formula; case; method; remark; result
aqueous cleavage of the Si-O bond of Si(CH3)3-OH (a cluster model of a low-k organosilicate) by OH⁻; 3 further explicit waters, etchant at 1 mol/L, associative path; DLPNO-CCSD(T)/CBS//B3LYP-D4 plus ωB97M-V/SMD solvation; this method missed its lab check; "free energy of activation ΔG_act (25 °C, max. rise from reactants or any prior minimum) 79.0 kJ mol⁻¹; log10 of the Eyring rate constant per bond (s⁻¹) at 25 °C and 1 M etchant -1.0"
aqueous cleavage of the Si-N bond of Si(SiH3)(NH2)2-NHSiH3 (a cluster model of silicon-rich nitride) by water (helped by H3PO4); 3 further explicit waters, etchant at 1 mol/L, associative path; ωB97M-V/SMD//B3LYP-D4; "this method missed its lab check; probably overstates the barrier, as another protonated group would leave first; another of the molecules may react from a side branch more easily; ωB97M-V's Si-N barriers are far below those from measured etch rates"; "free energy of activation ΔG_act (25 °C, max. rise from reactants or any prior minimum) 46.2 kJ mol⁻¹; log10 of the Eyring rate constant per bond (s⁻¹) at 25 °C and 1 M etchant 4.7"
reaction of H3PO4 with InF2(H2O)–NHIn(OH)2(H2O) (model compound for InN) that cleaves the In–N linkage in aqueous solution; 3 further explicit waters, etchant at 1 mol/L, a path on which the metal first binds the new group; ωB97M-V/SMD//B3LYP-D4; "this method missed its lab check; the metal has fewer neighbors than in many solids, so may react far more easily than its film; the metal may hold too few waters; ωB97M-V's barriers on metals are below measured ones; forms with a further bridge, which can be much lower, were left out"; "overall free-energy barrier ΔG‡ (25 °C, largest climb from the reactants or any earlier minimum, even an off-pathway one) 85.9 kJ mol⁻¹; log10 of the Eyring rate constant per bond (s⁻¹) at 25 °C and 1 M etchant -2.3"
reaction in water of the HF2⁻ anion with the silicon nitride model compound SiF3-N(SiH3)2 to break the Si–N bond; 6 further explicit waters, etchant at 1 mol/L, an alternative to the lowest path found, associative path; ωB97M-V/SMD//B3LYP-D4; "this method missed its lab check; rough, as a constrained structure stands in for a saddle; ωB97M-V's Si-N barriers are far below those from measured etch rates"; free energy of activation ΔG_act (25 °C, max. rise from reactants or any prior minimum) 38.2 kJ mol⁻¹
the aqueous cleavage of the Si-Cl bond of Si(SiH3)3-Cl (a cluster model of silicon after a halogen's etch) by NH3; 3 further explicit waters, etchant at 1 mol/L, associative path; LC-ωPBE-D3(BJ)/SMD//B3LYP-D4; "this method missed its lab check; rough, as its top isn't a saddle"; "free energy of activation ΔG_act (25 °C, max. rise from reactants or any prior minimum) 40.3 kJ mol⁻¹; log10 of the Eyring rate constant per bond (s⁻¹) at 25 °C and 1 M etchant 5.7"
Ge(GeH3)2(OH)-GeH3 germanium cluster model with its Ge-Ge bond oxidized by H2O2 and NH3 in aqueous solution; 3 further explicit waters, etchant at 1 mol/L, its parts already together, an alternative to the lowest path found, one-step oxidation; r²SCAN-D4/SMD//B3LYP-D4; "this method missed its lab check; ωB97M-V's barriers for Ge and SiGe are far above those from measured etch rates"; free energy of activation ΔG_act (25 °C, max. rise from reactants or any prior minimum) 61.8 kJ mol⁻¹
the aqueous cleavage of the Si-Si bond of Si(OH)3-SiH2PH2 (a cluster model of phosphorus-doped silicon) by water; 3 further explicit waters, in pure water, an alternative to the lowest path found, associative path; ωB97M-V/C-PCM//B3LYP-D4; this method missed its lab check; free energy of activation ΔG_act (25 °C, max. rise from reactants or any prior minimum) 107.7 kJ mol⁻¹
the aqueous cleavage of the Sc-O bond of Sc(OH)2(H2O)-OSc(OH)2(H2O) (a cluster model of Sc2O3) by HCl; 3 further explicit waters, etchant at 1 mol/L, its parts already together, a path on which the metal first binds the new group; ωB97M-V/SMD//B3LYP-D4; "this method missed its lab check; the metal has fewer neighbors than in many solids, so may react far more easily than its film; the metal may hold too few waters; ωB97M-V's barriers on metals are below measured ones; forms with a further bridge, which can be much lower, were left out"; "free energy of activation ΔG_act (25 °C, max. rise from reactants or any prior minimum) 48.4 kJ mol⁻¹; log10 of the reaction rate per bond in 1/s from the Eyring equation at 25 °C with the preassociated etchant complex at 1 M 4.3"
the aqueous cleavage of the Si-O bond of Si-OH at a corner of the cube Si8O12, whose other corners bear H (a cluster model of SiO2) by F⁻; 3 further explicit waters, etchant at 1 mol/L, associative path; ωB97M-V/SMD//B3LYP-D4; this method missed its lab check; "free energy of activation ΔG_act (25 °C, max. rise from reactants or any prior minimum) 110.2 kJ mol⁻¹; log10 of the Eyring rate constant per bond (s⁻¹) at 25 °C and 1 M etchant -6.5; common logarithm of the per-bond second-order rate constant k2 in L mol⁻¹ s⁻¹ (Eyring theory, 25 °C, infinite dilution) -6.5"
peroxyacetic acid oxidation of the Si-Si bond in Si(OH)3-Si(SiH3)2GeH3, a cluster model of SiGe, in water; 3 further explicit waters, etchant at 1 mol/L, multistep oxidation; PBE0-D3(BJ)/SMD//B3LYP-D4; this method missed its lab check; "free energy of activation ΔG_act (25 °C, max. rise from reactants or any prior minimum) 68.7 kJ mol⁻¹; log10 of the Eyring rate constant per bond (s⁻¹) at 25 °C and 1 M etchant 0.7"
aqueous-phase rupture of the Si–H bond of SiF3-H by the HF2⁻ anion, with the NH4⁺ cation; 3 further explicit waters, etchant at 1 mol/L, its parts already together, an alternative to the lowest path found, associative path; LC-ωPBE-D3(BJ)/SMD//B3LYP-D4; "this method missed its lab check; rough, as a constrained structure stands in for a saddle"; free energy of activation ΔG_act (25 °C, max. rise from reactants or any prior minimum) 33.5 kJ mol⁻¹
wet chemical oxidation of the Ga-P bond in GaP (cluster model Ga(OH)2(H2O)-PH2) by HO2⁻ in water; 3 further explicit waters, etchant at 1 mol/L, an alternative to the lowest path found, multistep oxidation; ωB97M-V/SMD//B3LYP-D4; "this method missed its lab check; probably too high, as this functional overestimates saddles with a long O-O bond; the metal has fewer neighbors than in many solids, so may react far more easily than its film; the metal may hold too few waters; ωB97M-V's barriers on metals are below measured ones"; free energy of activation ΔG_act (25 °C, max. rise from reactants or any prior minimum) 119.6 kJ mol⁻¹
wet chemical oxidation of the Ge-Si bond in SiGe (cluster model GeH2(SiH3)-SiH3) by HO2⁻ in water; 4 further explicit waters, etchant at 1 mol/L, an alternative to the lowest path found, multistep oxidation; ωB97M-V/C-PCM//B3LYP-D4; "this method missed its lab check; ωB97M-V's barriers for Ge and SiGe are far above those from measured etch rates"; free energy of activation ΔG_act (25 °C, max. rise from reactants or any prior minimum) 39.4 kJ mol⁻¹
NH3-assisted hydrolysis of the B-O bond in BF2-OSi(OH)3 (a borosilicate glass cluster model) in aqueous solution; 3 further explicit waters, etchant at 1 mol/L, associative path; ωB97M-V/SMD//B3LYP-D4; "this method missed its lab check; rough, as its top isn't a saddle"; "free energy of activation ΔG_act (25 °C, max. rise from reactants or any prior minimum) 82.7 kJ mol⁻¹; log10 of the Eyring rate constant per bond (s⁻¹) at 25 °C and 1 M etchant -1.7"
edge-site SiHF-Si bond of a Si10 cluster model of H-terminated Si(100), oxidized in water by a H2O2 + NH3 mixture; 3 further explicit waters, etchant at 1 mol/L, its parts already together, multistep oxidation; LC-ωPBE-D3(BJ)/SMD//B3LYP-D4; this method missed its lab check; "free energy of activation ΔG_act (25 °C, max. rise from reactants or any prior minimum) 42.8 kJ mol⁻¹; log10 of the reaction rate per bond in 1/s from the Eyring equation at 25 °C with the preassociated etchant complex at 1 M 5.3"
Si–O scission by 2 HF(aq) in the Si(OSiH3)2(OH)-OH cluster representing SiO2; 3 further explicit waters, etchant at 1 mol/L, its parts already together, associative path; ωB97M-V/C-PCM//B3LYP-D4; this method missed its lab check; "free energy of activation ΔG_act (25 °C, max. rise from reactants or any prior minimum) 69.9 kJ mol⁻¹; log10 of the reaction rate per bond in 1/s from the Eyring equation at 25 °C with the preassociated etchant complex at 1 M 0.5"
cleavage of the Si–Cl bond in the SiH(SiH3)2–Cl cluster model of halogen-etched silicon by HF2⁻ in aqueous solution; 3 further explicit waters, etchant at 1 mol/L, associative path; LC-ωPBE-D3(BJ)/SMD//B3LYP-D4; "this method missed its lab check; rough, as its top isn't a saddle"; "free energy of activation ΔG_act (25 °C, max. rise from reactants or any prior minimum) 30.6 kJ mol⁻¹; log10 of the Eyring rate constant per bond (s⁻¹) at 25 °C and 1 M etchant 7.4"
F⁻-induced Si-H bond rupture in the SiH2(GeH3)-H cluster of SiGe, with NH4⁺, in water; 3 further explicit waters, etchant at 1 mol/L, its parts already together, associative path; r²SCAN-D4/SMD//B3LYP-D4; this method missed its lab check; "free energy of activation ΔG_act (25 °C, max. rise from reactants or any prior minimum) 83.7 kJ mol⁻¹; log10 of the reaction rate per bond in 1/s from the Eyring equation at 25 °C with the preassociated etchant complex at 1 M -1.9"
HF2⁻-mediated scission of the Si–Sb bond in Si(OH)3–SbH2 in water (Si:Sb cluster model); 3 further explicit waters, etchant at 1 mol/L, associative path; ωB97M-V/SMD//B3LYP-D4; this method missed its lab check; "free energy of activation ΔG_act (25 °C, max. rise from reactants or any prior minimum) 53.2 kJ mol⁻¹; log10 of the Eyring rate constant per bond (s⁻¹) at 25 °C and 1 M etchant 3.5; common logarithm of the per-bond second-order rate constant k2 in L mol⁻¹ s⁻¹ (Eyring theory, 25 °C, infinite dilution) 3.5"
the aqueous cleavage of the Hf-O bond of Hf(OH)3-OHf(OH)3 (a cluster model of HfO2) by HF2⁻; 6 further explicit waters, etchant at 1 mol/L, a path on which the metal first binds the new group; r²SCAN-D4/SMD//B3LYP-D4; "this method missed its lab check; the metal has fewer neighbors than in many solids, so may react far more easily than its film; the metal may hold too few waters; ωB97M-V's barriers on metals are below measured ones; forms with a further bridge, which can be much lower, were left out"; "free energy of activation ΔG_act (25 °C, max. rise from reactants or any prior minimum) 52.2 kJ mol⁻¹; log10 of the Eyring rate constant per bond (s⁻¹) at 25 °C and 1 M etchant 3.6"
aqueous cleavage of the Si-H bond of SiH(NH2)2-H (a cluster model of hydrogen-rich nitride or polysilazane) by HF; 3 further explicit waters, etchant at 1 mol/L, associative path; ωB97M-V/SMD//B3LYP-D4; "this method missed its lab check; probably overstates the barrier, as another protonated group would leave first"; "free energy of activation ΔG_act (25 °C, max. rise from reactants or any prior minimum) 83.1 kJ mol⁻¹; log10 of the Eyring rate constant per bond (s⁻¹) at 25 °C and 1 M etchant -1.8"
reaction of HF with Sn(OH)–OSnOH (model compound for SnO) that cleaves the Sn–O linkage in aqueous solution; 3 further explicit waters, etchant at 1 mol/L, a path on which the metal first binds the new group; r²SCAN-D4/SMD//B3LYP-D4; "this method missed its lab check; rough, as its top isn't a saddle; the metal has fewer neighbors than in many solids, so may react far more easily than its film; the metal may hold too few waters; ωB97M-V's barriers on metals are below measured ones; forms with a further bridge, which can be much lower, were left out"; "free energy of activation ΔG_act (25 °C, max. rise from reactants or any prior minimum) 32.8 kJ mol⁻¹; log10 of the Eyring rate constant per bond (s⁻¹) at 25 °C and 1 M etchant 7.0"
Si–O bond cleavage in Si(OSiH3)2F-OSiH3 (a cluster model of SiO2) by H3PO4 together with H3O⁺ in aqueous solution; 3 further explicit waters, etchant at 1 mol/L, its parts already together, associative path; PBE0-D3(BJ)/SMD//B3LYP-D4; this method missed its lab check; "free energy of activation ΔG_act (25 °C, max. rise from reactants or any prior minimum) 70.1 kJ mol⁻¹; log10 of the reaction rate per bond in 1/s from the Eyring equation at 25 °C with the preassociated etchant complex at 1 M 0.5"
wet-chemical oxidation of silicon by an aqueous NH3/H2O2 mixture as modeled at the Si-Si bond of the SiH2F-SiH3 cluster; 3 further explicit waters, etchant at 1 mol/L, its parts already together, multistep oxidation; LC-ωPBE-D3(BJ)/SMD//B3LYP-D4; this method missed its lab check; "free energy of activation ΔG_act (25 °C, max. rise from reactants or any prior minimum) 51.7 kJ mol⁻¹; log10 of the reaction rate per bond in 1/s from the Eyring equation at 25 °C with the preassociated etchant complex at 1 M 3.7"
SiH2(SiH3)-SiH3 + HO2⁻ reaction in water (Si–Si bond oxidation, silicon cluster model); 6 further explicit waters, etchant at 1 mol/L, multistep oxidation; r²SCAN-D4/SMD//B3LYP-D4; this method missed its lab check; "free energy of activation ΔG_act (25 °C, max. rise from reactants or any prior minimum) 34.9 kJ mol⁻¹; log10 of the Eyring rate constant per bond (s⁻¹) at 25 °C and 1 M etchant 6.7"
the aqueous cleavage of the Si-F bond of Si(OH)3-F by OH⁻; 6 further explicit waters, etchant at 1 mol/L, associative path; ωB97M-V/C-PCM//B3LYP-D4; this method missed its lab check; "free energy of activation ΔG_act (25 °C, max. rise from reactants or any prior minimum) 53.6 kJ mol⁻¹; log10 of the Eyring rate constant per bond (s⁻¹) at 25 °C and 1 M etchant 3.4"
aqueous oxidation of the Si-P bond of Si(OH)3-PH2 (a cluster model of phosphorus-doped silicon) by H2O2; 3 further explicit waters, etchant at 1 mol/L, a second alternative to the lowest path found, multistep oxidation; r²SCAN-D4/SMD//B3LYP-D4; this method missed its lab check; free energy of activation ΔG_act (25 °C, max. rise from reactants or any prior minimum) 59.3 kJ mol⁻¹
Si–O bond-breaking step in the wet etching of SiO2 (modeled by the Si(OSiH3)2F-OSiH3 cluster) by CH3COOH(aq); 3 further explicit waters, etchant at 1 mol/L, associative path; r²SCAN-D4/SMD//B3LYP-D4; this method missed its lab check; "free energy of activation ΔG_act (25 °C, max. rise from reactants or any prior minimum) 79.0 kJ mol⁻¹; log10 of the Eyring rate constant per bond (s⁻¹) at 25 °C and 1 M etchant -1.0"
the aqueous cleavage of the Si-H bond of Si(SiH3)F2-H (a cluster model of silicon) by acid hydrolysis with H3O⁺; 3 further explicit waters, etchant at 1 mol/L, associative path; LC-ωPBE-D3(BJ)/SMD//B3LYP-D4; "this method missed its lab check; probably too high, as the hydronium must stay beside the bond"; "free energy of activation ΔG_act (25 °C, max. rise from reactants or any prior minimum) 101.5 kJ mol⁻¹; log10 of the Eyring rate constant per bond (s⁻¹) at 25 °C and 1 M etchant -5.0"
aqueous cleavage of the Zr-O bond of Zr(OSiH3)2(OH)-OSiH3 (a cluster model of a silicate of Zr) by acid hydrolysis with H3O⁺; 3 further explicit waters, etchant at 1 mol/L, hydrolysis; ωB97M-V/C-PCM//B3LYP-D4; "this method missed its lab check; the metal has fewer neighbors than in many solids, so may react far more easily than its film; the metal may hold too few waters; ωB97M-V's barriers on metals are below measured ones; forms with a further bridge, which can be much lower, were left out"; "free energy of activation ΔG_act (25 °C, max. rise from reactants or any prior minimum) 42.8 kJ mol⁻¹; log10 of the Eyring rate constant per bond (s⁻¹) at 25 °C and 1 M etchant 5.3"
aqueous reaction of H2O2 with GeH2(GeH3)-GeH3 (a model cluster for germanium) that oxidizes the Ge–Ge bond; 4 further explicit waters, etchant at 1 mol/L, one-step oxidation; r²SCAN-D4/SMD//B3LYP-D4; "this method missed its lab check; another saddle is lower in this method; ωB97M-V's barriers for Ge and SiGe are far above those from measured etch rates"; "free energy of activation ΔG_act (25 °C, max. rise from reactants or any prior minimum) 129.8 kJ mol⁻¹; log10 of the Eyring rate constant per bond (s⁻¹) at 25 °C and 1 M etchant -9.9"
reaction of H2O2 with Sc(OH)2(H2O)–OSc(OH)2(H2O) (model compound for Sc2O3) in water that cleaves the Sc–O linkage but not the reagent's O–O bond; 3 further explicit waters, etchant at 1 mol/L, an alternative to the lowest path found, a path on which the metal first binds the new group; ωB97M-V/C-PCM//B3LYP-D4; "this method missed its lab check; the metal has fewer neighbors than in many solids, so may react far more easily than its film; the metal may hold too few waters; ωB97M-V's barriers on metals are below measured ones; forms with a further bridge, which can be much lower, were left out"; free energy of activation ΔG_act (25 °C, max. rise from reactants or any prior minimum) 57.2 kJ mol⁻¹